- Tb5CoSb2 (Pnma): r2SCAN+rVV10 number of 5p electrons per antimony atom in filled states 3.8, barycentre of the filled part of the Sb 5p band referenced to the Fermi energy -3.11 eV
- BaVSeS₂ (Amm2, No. 38): DFT-r2SCAN number of 5p electrons per barium atom in filled states 6.0, barycentre of the filled part of the Ba 5p band referenced to the Fermi energy -13.09 eV, number of 3d electrons per vanadium atom in filled states 3.7, barycentre of the filled part of the V 3d band referenced to the Fermi energy -2.39 eV, number of 4p electrons per selenium atom in filled states 4.8, barycentre of the filled part of the Se 4p band referenced to the Fermi energy -2.48 eV
- Pt4SnGe (C2/c): DFT-r2SCAN number of 5d electrons per platinum atom in filled states 9.0, barycentre of the filled part of the Pt 5d band referenced to the Fermi energy -3.52 eV, number of 5s electrons per tin atom in filled states 1.4, barycentre of the filled part of the Sn 5s band referenced to the Fermi energy -8.22 eV, number of 5p electrons per tin atom in filled states 2.6, barycentre of the filled part of the Sn 5p band referenced to the Fermi energy -4.16 eV
- YAg₄Al₈ (I4/mmm, No. 139): DFT-r2SCAN number of 4d electrons per yttrium atom in filled states 2.4, barycentre of the filled part of the Y 4d band referenced to the Fermi energy -2.46 eV, number of 4d electrons per silver atom in filled states 9.7, barycentre of the filled part of the Ag 4d band referenced to the Fermi energy -6.58 eV, number of 3p electrons per aluminum atom in filled states 2.3, barycentre of the filled part of the Al 3p band referenced to the Fermi energy -4.26 eV
- Ca6Ga2Sb (Immm): DFT-r2SCAN number of 4s electrons per gallium atom in filled states 1.6, barycentre of the filled part of the Ga 4s band referenced to the Fermi energy -5.83 eV, number of 4p electrons per gallium atom in filled states 3.4, barycentre of the filled part of the Ga 4p band referenced to the Fermi energy -1.30 eV, number of 5s electrons per antimony atom in filled states 1.8, barycentre of the filled part of the Sb 5s band referenced to the Fermi energy -9.48 eV
- Ba2CaCuCr2F14 (C2/c): r2SCAN+U number of 2p electrons per fluorine atom in filled states 5.7, barycentre of the filled part of the F 2p band referenced to the valence band edge Ev -3.57 eV
- Ba₅ZnIn₂ (Pbam, No. 55): DFT-r2SCAN number of 5p electrons per barium atom in filled states 6.0, barycentre of the filled part of the Ba 5p band referenced to the Fermi energy -14.36 eV, number of 3d electrons per zinc atom in filled states 10, barycentre of the filled part of the Zn 3d band referenced to the Fermi energy -7.27 eV, number of 5s electrons per indium atom in filled states 1.7, barycentre of the filled part of the In 5s band referenced to the Fermi energy -4.92 eV
- Pd₄Te (Fdd2, No. 43): DFT-r2SCAN number of 4d electrons per palladium atom in filled states 9.3, barycentre of the filled part of the Pd 4d band referenced to the Fermi energy -2.56 eV, number of 5s electrons per tellurium atom in filled states 1.7, barycentre of the filled part of the Te 5s band referenced to the Fermi energy -12.51 eV, number of 5p electrons per tellurium atom in filled states 3.8, barycentre of the filled part of the Te 5p band referenced to the Fermi energy -5.21 eV
- Hf₆RuIn₂ (P6̄2m, No. 189): DFT-r2SCAN number of 5d electrons per hafnium atom in filled states 3.0, barycentre of the filled part of the Hf 5d band referenced to the Fermi energy -1.70 eV, number of 4d electrons per ruthenium atom in filled states 7.3, barycentre of the filled part of the Ru 4d band referenced to the Fermi energy -2.86 eV, number of 5s electrons per indium atom in filled states 1.1, barycentre of the filled part of the In 5s band referenced to the Fermi energy -6.08 eV
- Au₄Zn₂Sn₃ (C2/m, No. 12): DFT-r2SCAN number of 5p electrons per tin atom in filled states 2.7, barycentre of the filled part of the Sn 5p band referenced to the Fermi energy -3.40 eV
- Hg₂TeS (P4̄m2, No. 115): r2SCAN+rVV10 number of 5d electrons per mercury atom in filled states 10, barycentre of the filled part of the Hg 5d band referenced to the Fermi energy -6.92 eV, number of 5s electrons per tellurium atom in filled states 1.9, barycentre of the filled part of the Te 5s band referenced to the Fermi energy -11.25 eV, number of 5p electrons per tellurium atom in filled states 4.8, barycentre of the filled part of the Te 5p band referenced to the Fermi energy -2.37 eV
- Rb₄AgCd₃F₁₂ (Im3̄m, No. 229): DFT-r2SCAN number of 2p electrons per fluorine atom in filled states 5.8, barycentre of the filled part of the F 2p band referenced to the valence band edge Ev -3.18 eV
- C₁₀H₁₆F₆N₁₀O₂Si (P1̄, No. 2): r2SCAN+rVV10 number of 3p electrons per silicon atom in filled states 0.6, barycentre of the filled part of the Si 3p band referenced to the valence band edge Ev -5.87 eV, number of 2p electrons per carbon atom in filled states 2.3, barycentre of the filled part of the C 2p band referenced to the valence band edge Ev -5.83 eV, number of 2p electrons per oxygen atom in filled states 5.0, barycentre of the filled part of the O 2p band referenced to the valence band edge Ev -3.74 eV
- C5H4O2N4 (P-1): r2SCAN+rVV10 number of 2p electrons per nitrogen atom in filled states 3.4, barycentre of the filled part of the N 2p band referenced to the valence band edge Ev -5.65 eV
- Ca₂Au₂Al (C2/m, No. 12): DFT-r2SCAN number of 5d electrons per gold atom in filled states 9.7, barycentre of the filled part of the Au 5d band referenced to the Fermi energy -5.05 eV, number of 3p electrons per aluminum atom in filled states 2.7, barycentre of the filled part of the Al 3p band referenced to the Fermi energy -2.86 eV
- Li₈As₂Se (Immm, No. 71): DFT-r2SCAN number of 4s electrons per arsenic atom in filled states 1.7, barycentre of the filled part of the As 4s band referenced to the valence band edge Ev -9.75 eV, number of 4p electrons per arsenic atom in filled states 5.0, barycentre of the filled part of the As 4p band referenced to the valence band edge Ev -1.61 eV, number of 4p electrons per selenium atom in filled states 5.3, barycentre of the filled part of the Se 4p band referenced to the valence band edge Ev -3.28 eV
- Ca₂AuGa₃Al₄ (P4̄m2, No. 115): DFT-r2SCAN number of 5d electrons per gold atom in filled states 9.6, barycentre of the filled part of the Au 5d band referenced to the Fermi energy -5.55 eV, number of 4s electrons per gallium atom in filled states 1.1, barycentre of the filled part of the Ga 4s band referenced to the Fermi energy -7.05 eV, number of 4p electrons per gallium atom in filled states 2.7, barycentre of the filled part of the Ga 4p band referenced to the Fermi energy -3.21 eV
- Fe₆GeSi (P4/mmm, No. 123): DFT-r2SCAN number of 3d electrons per iron atom in filled states 6.8, barycentre of the filled part of the Fe 3d band referenced to the Fermi energy -2.95 eV, number of 4s electrons per germanium atom in filled states 1.5, barycentre of the filled part of the Ge 4s band referenced to the Fermi energy -10.02 eV, number of 4p electrons per germanium atom in filled states 3.3, barycentre of the filled part of the Ge 4p band referenced to the Fermi energy -4.63 eV
- Ti₂Pd₂Au₃ (C2/m, No. 12): DFT-r2SCAN number of 3d electrons per titanium atom in filled states 2.8, barycentre of the filled part of the Ti 3d band referenced to the Fermi energy -2.37 eV, number of 4d electrons per palladium atom in filled states 9.3, barycentre of the filled part of the Pd 4d band referenced to the Fermi energy -3.46 eV, number of 5d electrons per gold atom in filled states 9.6, barycentre of the filled part of the Au 5d band referenced to the Fermi energy -5.29 eV
- C₁₂H₇Cl₃ (Cc, No. 9): r2SCAN+rVV10 number of 2p electrons per carbon atom in filled states 3.0, number of 1s electrons per hydrogen atom in filled states 0.7, barycentre of the filled part of the H 1s band referenced to the valence band edge Ev -5.90 eV, number of 3p electrons per chlorine atom in filled states 5.1, barycentre of the filled part of the Cl 3p band referenced to the valence band edge Ev -3.43 eV
- C₁₆H₂₈CuN₂O₁₀S₄ (P1̄, No. 2): r2SCAN+rVV10 number of 2p electrons per nitrogen atom in filled states 3.3, barycentre of the filled part of the N 2p band referenced to the valence band edge Ev -8.50 eV, number of 1s electrons per hydrogen atom in filled states 0.6, barycentre of the filled part of the H 1s band referenced to the valence band edge Ev -7.00 eV, number of 3d electrons per copper atom in filled states 9.5, barycentre of the filled part of the Cu 3d band referenced to the valence band edge Ev -3.08 eV
- Rb₂PbNiF₆ (Fm3̄m, No. 225): r2SCAN+U number of 3d electrons per nickel atom in filled states 8.1, barycentre of the filled part of the Ni 3d band referenced to the valence band edge Ev -2.08 eV, number of 2p electrons per fluorine atom in filled states 5.7, barycentre of the filled part of the F 2p band referenced to the valence band edge Ev -3.22 eV
- Sc₄Ga₂O (P2₁/m, No. 11): DFT-r2SCAN number of 3d electrons per scandium atom in filled states 1.6, barycentre of the filled part of the Sc 3d band referenced to the Fermi energy -1.95 eV, number of 4s electrons per gallium atom in filled states 1.3, barycentre of the filled part of the Ga 4s band referenced to the Fermi energy -6.17 eV, number of 4p electrons per gallium atom in filled states 2.8, barycentre of the filled part of the Ga 4p band referenced to the Fermi energy -1.54 eV
- TlCdBr₂F (P2₁/m, No. 11): r2SCAN+rVV10 number of 4p electrons per bromine atom in filled states 5.5, barycentre of the filled part of the Br 4p band referenced to the valence band edge Ev -1.56 eV, number of 2p electrons per fluorine atom in filled states 5.7, barycentre of the filled part of the F 2p band referenced to the valence band edge Ev -2.89 eV
- YbOs₂Si₂ (I4/mmm, No. 139): DFT-r2SCAN number of 5d electrons per ytterbium atom in filled states 1.9, barycentre of the filled part of the Yb 5d band referenced to the Fermi energy -4.15 eV, number of 4f electrons per ytterbium atom in filled states 13.6, barycentre of the filled part of the Yb 4f band referenced to the Fermi energy -0.65 eV, number of 5d electrons per osmium atom in filled states 7.2, barycentre of the filled part of the Os 5d band referenced to the Fermi energy -2.71 eV
- Li₂PbSiSe₃S (Cm, No. 8): DFT-r2SCAN number of 6s electrons per lead atom in filled states 1.9, barycentre of the filled part of the Pb 6s band referenced to the valence band edge Ev -7.28 eV, number of 6p electrons per lead atom in filled states 1.5, number of 3p electrons per silicon atom in filled states 2.3, number of 4p electrons per selenium atom in filled states 4.8, barycentre of the filled part of the Se 4p band referenced to the valence band edge Ev -1.95 eV
- Ca₂Rh₄CuSb₃ (P4̄m2, No. 115): DFT-r2SCAN number of 5p electrons per antimony atom in filled states 3.6, barycentre of the filled part of the Sb 5p band referenced to the Fermi energy -3.98 eV
- Fe₅IrAl₆ (Cmmm, No. 65): DFT-r2SCAN number of 3d electrons per iron atom in filled states 6.9, barycentre of the filled part of the Fe 3d band referenced to the Fermi energy -2.33 eV, number of 5d electrons per iridium atom in filled states 8.2, barycentre of the filled part of the Ir 5d band referenced to the Fermi energy -3.63 eV, number of 3p electrons per aluminum atom in filled states 2.4, barycentre of the filled part of the Al 3p band referenced to the Fermi energy -4.31 eV
- Zr₃NiGa₃ (C2/m, No. 12): DFT-r2SCAN number of 4d electrons per zirconium atom in filled states 3.0, barycentre of the filled part of the Zr 4d band referenced to the Fermi energy -1.72 eV, number of 3d electrons per nickel atom in filled states 8.8, barycentre of the filled part of the Ni 3d band referenced to the Fermi energy -2.09 eV, number of 4s electrons per gallium atom in filled states 1.1, barycentre of the filled part of the Ga 4s band referenced to the Fermi energy -6.70 eV
- TbNiGa₄ (Cmcm, No. 63): DFT-r2SCAN number of 4p electrons per gallium atom in filled states 2.1, barycentre of the filled part of the Ga 4p band referenced to the Fermi energy -3.76 eV
- Ti₄CoGa (P4/mcc, No. 124): DFT-r2SCAN number of 4p electrons per gallium atom in filled states 2.7, barycentre of the filled part of the Ga 4p band referenced to the Fermi energy -2.59 eV
- NH4InCl3 (P1): r2SCAN+rVV10 number of 2p electrons per nitrogen atom in filled states 4.2, barycentre of the filled part of the N 2p band referenced to the valence band edge Ev -8.58 eV, number of 1s electrons per hydrogen atom in filled states 0.5, barycentre of the filled part of the H 1s band referenced to the valence band edge Ev -8.58 eV, number of 5s electrons per indium atom in filled states 1.4, barycentre of the filled part of the In 5s band referenced to the valence band edge Ev -3.04 eV